DFT results

With HISS, we obtain for a (010)-oriented monoclinic GaCuV₂ surface (P2₁/m) (4.7 Å thick film) a theoretical Eg of 0.0 eV.
Calculations on a sheet of ZrTi3Te8 (R-3m) (2 layers) with rVV10 yield a theoretical Eg of 0.0 eV.
With GGA-PBEsol, we obtain for trigonal BiSrCsBr₆ (P312) a theoretical Eg of 3.6 eV.
With HSE, we obtain for a (001)-oriented scheelite-type VGdO₄ surface (8.5 Å thick film) a theoretical Eg of 4.3 eV.
With DFT-LDA, we obtain for a (001) film of TiCoGa2 (about 9 Å thick (on the ordered crystal's own axes), with In for the outermost Ga) a theoretical Eg of 0.0 eV.
With HSE, we obtain for orthorhombic NiPtCo₄ (Pmm2) a theoretical Eg of 0.0 eV.
With DFT-LDA, we obtain for a (110)-oriented tetragonal Cu₃RuY₄ surface (P4/mmm) (9.6 Å thick film) a theoretical Eg of 0.0 eV.
With HSE, we obtain for the (100) surface of La3GeN (P4/mbm) (3.5 Å film) a theoretical Eg of 0.0 eV.
With HSE03+SOC, we obtain for a (101̄0)-oriented trigonal GaNi₄Zr₂Sb surface (P3̄m1) (3.6 Å thick film) a theoretical Eg of 0.0 eV.
Calculations on tetragonal In₃Sc₂La (P4/mmm) with HSE yield a theoretical Eg of 0.0 eV.
With HSE, we obtain for monoclinic Cu₈AgPt₃ (C2/m) a theoretical Eg of 0.0 eV.
Calculations on monoclinic ZrHfS₄ (C2/c) with HISS+SOC yield a theoretical Eg of 2.3 eV.